Computed values

According to DD-PBE0 on HSE06 geometries, tantalum incorporated on the hafnium sublattice complexed with yttrium incorporated on the hafnium sublattice (Ta_Hf–Y_Hf) in baddeleyite-type HfO₂ (charge -1, spin 1/2, about C1 symmetry, nucleus: O with 1 Ta at 2.03 Å and 2 Hf at 2.07 to 2.12 Å, 2.03 Å from the atom with the most spin) has an isotropic ¹⁷O hyperfine coupling a of 3.85 MHz, an axial ¹⁷O hyperfine coupling b (A∥ = a + 2b) of -3.29 MHz, a quadrupole coupling eQVzz/h of ¹⁷O of -1.65 MHz and a net spin on the atom (in its Voronoi cell) of 0.036 electrons.